Calculated properties

Task: estimate the r2SCAN result for InIrSm [#189].
Answer: absorptive part of the interband relative permittivity at 0.5 eV 72, absorptive part of the interband relative permittivity at 0.75 eV 64, absorptive part of the interband relative permittivity at 1 eV 38, absorptive part of the interband relative permittivity at 1.25 eV 26, absorptive part of the interband relative permittivity at 1.5 eV 23 and absorptive part of the interband relative permittivity at 2 eV 15

Q: What does r2SCAN give for GaIrSr₃ [#59]?
A: The absorptive part of the interband relative permittivity at 0.5 eV is 41, the absorptive part of the interband relative permittivity at 0.75 eV is 24, the absorptive part of the interband relative permittivity at 1 eV is 23, the absorptive part of the interband relative permittivity at 1.25 eV is 19, the absorptive part of the interband relative permittivity at 1.5 eV is 15 and the absorptive part of the interband relative permittivity at 2 eV is 8.5.

Q: What does r2SCAN give for TcMg₂Sc₂ [#139]?
A: The absorptive part of the interband relative permittivity at 3 eV is 14 and the absorptive part of the interband relative permittivity at 5 eV is 5.2.

Task: estimate the r2SCAN result for La₆CO₂N₃ [#12].
Answer: absorptive part of the interband relative permittivity at 3 eV 3.0 and absorptive part of the interband relative permittivity at 5 eV 3.9